DFT results

Compound	Case	Method	Remark	Total intrinsic atomic orbital charge on the outer waters [e]
Fe(C3H11N2)(OH)(H2O)4³⁺ (aq)	octahedral, sextet, ligand bound by 1 amine N, protonated at amine N; ligand, in any protonation state: 1,3-diaminopropane	ωB97M-V/SMD//B3LYP-D4 with 12 explicit outer waters	-	0.66
TiF(H2O)5³⁺ (aq)	octahedral, S = 0	ωB97M-V/SMD//B3LYP-D4 with 12 explicit outer waters	-	1.17
neutral complex [CoF3(H2O)3] in water	octahedral, S = 0	ωB97M-V/SMD//B3LYP-D4 with 12 explicit outer waters	-	0.21
[Zr(H2PO4)(OH)(H2O)6]²⁺ in aqueous solution	dodecahedral, singlet, ligand bound by 1 phosphoryl O, protonated at phosphoryl O ×2; ligand, in any protonation state: phosphate	ωB97M-V/SMD//B3LYP-D4 with 12 explicit outer waters	-	0.74
neutral complex [Cd(C6H4O2)(H2O)3] in water	square pyramidal, singlet, ligand bound by 2 phenolic O; ligand, in any protonation state: catecholate	ωB97M-V/SMD//B3LYP-D4 with 12 explicit outer waters	-	-0.05
Cu(SO4)(H2O)2⁻ (aq)	T-shaped, singlet, ligand bound by 1 sulfuryl O; ligand, in any protonation state: sulfate	ωB97M-V/SMD//B3LYP-D4 with 12 explicit outer waters	-	-0.18
aqueous [Mn(NH2OH)2(H2O)4]²⁺	octahedral, sextet, ligand bound by 1 O on N and 1 amine N, protonated at O on N and amine N; ligand, in any protonation state: hydroxylamine	ωB97M-V/SMD//B3LYP-D4 with 12 explicit outer waters	-	0.44
neutral complex [CrF2(OH)(H2O)3] in water	quartet state, octahedral geometry	ωB97M-V/SMD//B3LYP-D4 with 12 explicit outer waters	-	0.08
[CrCl6]³⁻ trianion in the aqueous phase	quartet state, octahedral geometry	ωB97M-V/SMD//B3LYP-D4 with 12 explicit outer waters	-	-0.66
aqueous [TiCl3(OH)(H2O)2]	octahedral, singlet	ωB97M-V/SMD//B3LYP-D4 with 12 explicit outer waters	-	0.32
aqueous [Ir(NH3)(H2O)5]³⁺	octahedral, singlet	ωB97M-V/SMD//B3LYP-D4 with 12 explicit outer waters	-	0.88
[Au(C2O4)(OH)]2- (solvent: water)	linear, singlet, ligand bound by 1 carboxyl O; ligand, in any protonation state: oxalate	ωB97M-V/SMD//B3LYP-D4 with 12 explicit outer waters	-	-0.48
aqueous [RuF4(OH)(H2O)]²⁻	octahedral, doublet	ωB97M-V/SMD//B3LYP-D4 with 12 explicit outer waters	-	-0.52
[Ga(CN)(H2O)5]²⁺ in aqueous solution	octahedral, singlet, ligand bound by 1 C; ligand, in any protonation state: cyanide	ωB97M-V/SMD//B3LYP-D4 with 12 explicit outer waters	-	0.80
[Ag(CN)3]2- (solvent: water)	trigonal planar, singlet, ligand bound by 3 C; ligand, in any protonation state: cyanide	ωB97M-V/SMD//B3LYP-D4 with 12 explicit outer waters	-	-0.35
aqueous [HfF5(H2O)2]⁻	pentagonal bipyramidal, singlet	ωB97M-V/SMD//B3LYP-D4 with 12 explicit outer waters	-	-0.05
Ga(NH3)2(H2O)4³⁺ (aq)	octahedral, S = 0	ωB97M-V/SMD//B3LYP-D4 with 12 explicit outer waters	-	0.74
[In(C2F3O2)(H2O)5]²⁺ in aqueous solution	octahedral, singlet, ligand bound by 1 carboxyl O; ligand, in any protonation state: trifluoroacetate	ωB97M-V/SMD//B3LYP-D4 with 12 explicit outer waters	-	0.79
[RhCl(H2O)5]²⁺ in aqueous solution	octahedral, S = 0	ωB97M-V/SMD//B3LYP-D4 with 12 explicit outer waters	-	0.76
In(C2H3N3)(H2O)5³⁺ (aq)	octahedral, singlet, ligand bound by 1 ring N, protonated at ring N; ligand, in any protonation state: 1,2,4-triazole	ωB97M-V/SMD//B3LYP-D4 with 12 explicit outer waters	a structure keeps a stray imaginary mode	0.84
aqueous [In(H2PO4)(H2O)5]²⁺	octahedral, singlet, ligand bound by 1 phosphoryl O, protonated at phosphoryl O ×2; ligand, in any protonation state: phosphate	ωB97M-V/SMD//B3LYP-D4 with 12 explicit outer waters	-	0.74
[Cr(C2H3N3)(OH)(H2O)4]²⁺ in aqueous solution	octahedral, quartet, ligand bound by 1 ring N, protonated at ring N; ligand, in any protonation state: 1,2,4-triazole	ωB97M-V/SMD//B3LYP-D4 with 12 explicit outer waters	-	0.48
[FeF(H2O)5]²⁺ in aqueous solution	high-spin octahedral, S = 5/2	ωB97M-V/SMD//B3LYP-D4 with 12 explicit outer waters	-	0.73
aqueous [Ce(NH3)(H2O)8] complex with a net charge of +4	tricapped trigonal prismatic, singlet	ωB97M-V/SMD//B3LYP-D4 with 12 explicit outer waters	-	1.05